First-principles data

| Formula | Space group | Case | Method | Lowest q = 0 optical phonon frequency ν_opt (minus sign if imaginary) [1/cm] |
|---|---|---|---|---|
| delta-TiH2 | Fm-3m | +1% uniaxial strain along [110] | r2SCAN meta-GGA | 1061 |